{"formula": "m-Hf0.5Zr0.5O2 (100) slab in vacuum (P21/c, 3 cation layers)", "case": "alternating Hf/Zr atomic layers, clean surfaces", "xc": "r²SCAN+rVV10", "remark": "not checked against measurements; it may have no barrier to the lower form; only metastable", "surface stress along the cell's 5.21 Å edge (positive if tensile) [N/m]": 1.98, "surface stress perpendicular to the cell's 5.21 Å edge (positive if tensile) [N/m]": -1.51, "magnitude of the shear surface stress along the cell's 5.21 Å edge [N/m]": 0.09}
{"formula": "vacuum-separated HfO2 (201) slab containing 5 cation planes and constructed from the antipolar orthorhombic structure (space group Pbca)", "case": "Miller indices referred to a 10.0 × 5.2 × 5.0 Å cell, clean surface", "xc": "r²SCAN+rVV10", "remark": "not checked against measurements; it may have no barrier to the lower form; only metastable", "surface stress along the cell's 5.21 Å edge (positive if tensile) [N/m]": -0.83, "surface stress perpendicular to the cell's 5.21 Å edge (positive if tensile) [N/m]": 6.11, "magnitude of the shear surface stress along the cell's 5.21 Å edge [N/m]": 0.08}